Computed values

rhombohedral AlF3(01-12) on top of cubic Ni(100) / r2SCAN+rVV10 (remark: an idealized interface; this method failed its lab check) / frozen-ion inverse interfacial capacitance: -1.2 m²/F / excess equivalent oxide thickness Δt_eq at fixed ionic positions: -0.4 Å
ZrSSe on PtSeS / r2SCAN+rVV10 with HSE06 band edges / electron barrier from the bottom layer into the top layer: -0.347 eV
cubic Al(111) on top of tetragonal Ba2HfS4(001) / r2SCAN+rVV10 (remark: this method failed a lab check: work of separation) / W_sep: 0.70 J/m^2
MoB–InAlAs2(001) interface / DFT-r2SCAN / interfacial energy γ: 2.10 J/m^2
Be(0001) on top of ZrO2(101) (tetragonal zirconia type) / r2SCAN+rVV10 / interfacial distance: 0.79 Å
TiN(001) on top of Li-terminated γ-LiAlO2-type LiAlO2(101) / r2SCAN+rVV10 (remark: this method failed a lab check: a work of adhesion's change between two substrates) / W_sep: 1.08 J/m^2 / W_adh (upper limit 2 × metal surface energy): 1.08 J/m^2 / contact angle θ: 113 degrees
cubic NbIr3(100) on top of tetragonal SrS2(001) / r2SCAN+rVV10 / shortest film–substrate distance: 2.33 Å / interfacial dipole shift: 0.11 eV
cubic HoTe(100) on top of tetragonal Ga2Te5(121) / r2SCAN+rVV10 / shortest film–substrate distance: 2.82 Å / interfacial dipole shift: -1.28 eV
Au(111) on WO3(001) (monoclinic tungsten trioxide structure) / r2SCAN+rVV10 / interfacial distance: 2.21 Å
Rh(111) on top of GeO2(0001) (quartz type) / r2SCAN+rVV10 (remark: this method failed a lab check: a work of adhesion's change between two substrates) / W_sep: 0.49 J/m^2 / W_adh (upper limit 2 × metal surface energy): 0.49 J/m^2 / contact angle θ: 145 degrees
cubic HfO2(110) (distorted by relaxation) on top of tetragonal TiAl(101), which rearranged / r2SCAN+rVV10 (remark: it rests on a soft mode; an idealized interface; this method failed its lab check) / inverse interface capacitance with both electronic and lattice screening: 1.4 m²/F / relaxed-ion equivalent oxide thickness change ΔEOT: 0.5 Å
hexagonal MoTe2(0001)/rhombohedral La4Ti3O12(0001) stack / r2SCAN+rVV10 with HSE06 band edges / hole barrier from the film into the substrate: 1.22 eV / electron barrier from the substrate into the film: -2.06 eV
trigonal ZrTe2(0001) on top of orthorhombic TlF3(101) / r2SCAN+rVV10 (remark: this method failed a lab check: work of separation) / W_sep: 0.48 J/m^2
Pd in Ni at 550 K / DFT-r2SCAN / ΔG_seg (bulk → GB): -0.398 eV / grain boundary segregation energy for the lowest-energy site: -0.669 eV / misfit volume ΔV: 5.121 Å3
crystalline Pt3Ir gate electrode on a-ZrO2, with 7 O/nm² at the interface / r2SCAN with HSE06 band edges (remark: a learned potential made the glass; doubtful) / p-type Schottky barrier height: 1.496 eV
rhombohedral TlBiS2(0001)/hexagonal MnTe(0001) stack / r2SCAN+rVV10 with HSE06 band edges / hole barrier from the film into the substrate: 0.26 eV